Simulation summary

At the DFT-PBEsol level, t-phase HfO₂ (space group P42/nmc) with 6.25 cation% Al and 6.25 cation% Ta (film constrained in plane to the (001) net of the polar phase, biaxially strained by -2%, own lowest-energy orientation, alloy modeled by one Hf₂₈Al₂Ta₂O₆₄ SQS) (remark: not checked against measurements; the tetragonal cell is distorted, and is tetragonal only on average) shows a direction-averaged optical permittivity of 5.05.

According to DFT-r2SCAN, polar orthorhombic (Pca21) HfO2 with N on 3.12% of the anion sites and F on 3.12% of the anion sites (unstrained Hf₃₂O₆₀N₂F₂ supercell) (remark: not checked against measurements) has a direction-averaged optical permittivity of 4.73.

According to DFT-r2SCAN, P42/nmc tetragonal Hf₀.₅Zr₀.₅O₂ containing 6.25% germanium on the metal sites (film constrained in plane to the (111) net of the polar phase, biaxially strained by -2%, own lowest-energy orientation, alloy modeled by one Hf₁₅Zr₁₅Ge₂O₆₄ SQS) (remark: not checked against measurements; the tetragonal cell is distorted, and is tetragonal only on average) has a direction-averaged optical permittivity of 4.81.

At the DFT (LDA) level, t-phase ZrO₂ (space group P42/nmc) with 12.5 cation% La and 12.5 cation% Ta (fully relaxed, single Zr₂₄La₄Ta₄O₆₄ SQS) (remark: not checked against measurements; the tetragonal cell is distorted, and is tetragonal only on average) shows a direction-averaged optical permittivity of 5.55.

According to DFT (LDA), La-doped tetragonal (P42/nmc) Hf₀.₅Zr₀.₅O₂ with La on 6.25% of cation sites and compensating vacancies on 1.56% of O sites (film constrained in plane to the (111) net of the polar phase, biaxially strained by -2%, own lowest-energy orientation, alloy modeled by one Hf₁₅Zr₁₅La₂O₆₃ SQS) (remark: not checked against measurements; the tetragonal cell is distorted, and is tetragonal only on average) has a direction-averaged optical permittivity of 5.27.

At the DFT-PBEsol level, monoclinic P21/c HfO₂ with 18.8% cation-site Yb doping and 4.69% of O sites vacant for charge compensation (fully relaxed, single Hf₂₆Yb₆O₆₁ SQS) (remark: not checked against measurements) shows a direction-averaged optical permittivity of 4.73.

According to DFT-r2SCAN, O-deficient, N-doped tetragonal ZrO₂ (P42/nmc) with 3.12% N on anion sites and 1.56% compensating vacancies on O sites (epitaxially constrained to the polar phase's -2% biaxially strained (111) plane, in its own most stable orientation, Zr₃₂O₆₁N₂ cell) (remark: not checked against measurements; the tetragonal cell is distorted, and is tetragonal only on average) has a direction-averaged optical permittivity of 5.16.

According to r2SCAN+rVV10, Sc-doped tetragonal (P42/nmc) Hf₀.₇₅Zr₀.₂₅O₂ with Sc on 6.25% of cation sites and compensating vacancies on 1.56% of O sites (fully relaxed, single Hf₂₃Zr₇Sc₂O₆₃ SQS) (remark: not checked against measurements) has a direction-averaged optical permittivity of 4.82.

At the DFT-PBEsol level, tetragonal (P42/nmc) Hf₀.₅Zr₀.₅O₂ co-doped with Y on 6.25% and Gd on 6.25% of the cation sites, with compensating vacancies on 3.12% of the O sites (fully relaxed, single Hf₁₄Zr₁₄Y₂Gd₂O₆₂ SQS) (remark: not checked against measurements; the tetragonal cell is distorted, and is tetragonal only on average; nearer to cubic than to tetragonal) shows a direction-averaged optical permittivity of 5.24.

At the DFT-PBEsol level, P21/c-phase Hf₀.₅Zr₀.₅O₂ with 12.5% of cation sites Gd, 6.25% of cation sites Ti and 3.12% of O sites vacant to compensate charge (fully relaxed, single Hf₁₃Zr₁₃Gd₄Ti₂O₆₂ SQS) (remark: not checked against measurements) shows a direction-averaged optical permittivity of 5.08.

According to DFT-PBEsol, Gd-doped tetragonal (P42/nmc) HfO₂ with Gd on 12.5% of cation sites and compensating vacancies on 3.12% of O sites (film constrained in plane to the (001) net of the polar phase, biaxially strained by -2%, own lowest-energy orientation, alloy modeled by one Hf₂₈Gd₄O₆₂ SQS) (remark: not checked against measurements; the tetragonal cell is distorted, and is tetragonal only on average) has a direction-averaged optical permittivity of 5.06.

At the DFT-PBEsol level, Ga-substituted polar orthorhombic Hf₀.₅Zr₀.₅O₂ with Ga on 18.8% of cation sites and 4.69% of the O sites vacant to compensate it (fully relaxed, single Hf₁₃Zr₁₃Ga₆O₆₁ SQS) (remark: not checked against measurements) shows a direction-averaged optical permittivity of 5.11.

According to DFT-HSE06, tetragonal (P42/nmc) HfO2 with Y on 12.5% of the cation sites and compensating vacancies on 3.12% of the O sites (stress-free, one quasi-random Hf28Y4O62 cell) (remark: not checked against measurements; the tetragonal cell is distorted, and is tetragonal only on average; the cell is held, and may deform if free) has a direction-averaged optical permittivity of 4.33.

According to DFT (LDA), Sc-doped tetragonal (P42/nmc) Hf₀.₅Zr₀.₅O₂ with Sc on 6.25% of cation sites and compensating vacancies on 1.56% of O sites (film constrained in plane to the (111) net of the polar phase, biaxially strained by -1%, own lowest-energy orientation, alloy modeled by one Hf₁₅Zr₁₅Sc₂O₆₃ SQS) (remark: not checked against measurements) has a direction-averaged optical permittivity of 5.38.

At the DFT-HSE06 level, polar orthorhombic HfO₂ containing Ce on 12.5% of the cation sites in a planar arrangement, adjacent cation planes normal to the a axis being filled in turn (unstrained Hf₂₈Ce₄O₆₄ supercell) (remark: not checked against measurements) shows a direction-averaged optical permittivity of 4.57.

According to DFT-PBEsol, t-phase ZrO₂ (space group P42/nmc) with 3.12 cation% Sc and 3.12 cation% V (fully relaxed, single Zr₃₀ScVO₆₄ SQS) (remark: not checked against measurements) has a direction-averaged optical permittivity of 5.63.